DFT results

1. Y₂Ni₂Sn (Immm, No. 71): v2-sregTM calculated band gap 0.00 eV
2. La₃NdS₄F₄ (I4mm, No. 107): HSE12s calculated band gap 2.23 eV
3. PbFCl-type bismuth(III) oxybromide: HSE06+D3 calculated band gap 3.19 eV [experiment: band gap = 2.7 eV (matlockite, approximate value)]
4. VCrPt6 (P4/mmm): r²SCAN calculated band gap 0.00 eV
5. CuCoS₂ (R3̄m, No. 166): HISS calculated band gap 1.74 eV
6. MoFe3Si2 (P4/mmm): GAM calculated band gap 0.00 eV
7. Ti6RuFe, (100) film, about 11 Å thick ({110} on the underlying tetragonal axes), with Co for the outermost Fe: HSE calculated band gap 0.00 eV
8. Sb5Se8 (F-43m), (001) surface, 11.7 Å film: r²SCAN+D4+SOC calculated band gap 0.00 eV
9. Cu₈In(100) surface (I4/mmm, No. 139), 11.6 Å thick film: BEEF-vdW calculated band gap 0.00 eV
10. YbRu₂Si₂, (100) film, ca. 8 Å thick: HSE calculated band gap 0.00 eV
11. In3Al2P4Sb (R3m), (11-20) surface, 8.3 Å film: DFT-LDA calculated band gap 1.06 eV
12. ZrMoGe(100) surface (Pnma, No. 62), 14.0 Å thick film: r²SCAN+rVV10 calculated band gap 0.00 eV
13. HPbOI (C2/m, No. 12), sheet, 1-layer slab: BEEF-vdW calculated band gap 2.74 eV
14. PtSnMoS6 (P312): HSE12s calculated band gap 0.28 eV
15. MgZrN₂(110) surface (I4₁/amd, No. 141), 4.7 Å thick film: r²SCAN+rVV10 calculated band gap 0.34 eV
16. LiMnF4 (P21/c), (010) surface, 7.0 Å film: r²SCAN+rVV10 calculated band gap 1.70 eV
17. La6Pd3PtGe4 (C2): HSE calculated band gap 0.00 eV
18. NaInSe₂ (R3̄m, No. 166): HSE calculated band gap 1.87 eV
19. AgAuSb₂Te₂ (Cm, No. 8): HSE (remark: doubtful: it relaxed to a cell whose proportions differ from the given one's by over 8%) calculated band gap 0.00 eV
20. Ru3RhAl4 (I4/mmm), (100) surface, 8.4 Å film: HISS calculated band gap 0.00 eV
21. NbCu₂(101̄1) surface (P6/mmm, No. 191), 10.5 Å thick film: HSE calculated band gap 0.00 eV
22. Sc₂PdSi₂, (100) film, around 13 Å in thickness, indices relative to the ordered structure's axes, outermost Sc exchanged for Mg: HISS calculated band gap 0.00 eV
23. Cd₄Te₃Se (Cm, No. 8): HSE calculated band gap 1.30 eV
24. NpPd₂Si₂(100) surface (I4/mmm, No. 139), 6.0 Å thick film: PBEsol+SOC (remark: not the ground state) calculated band gap 0.00 eV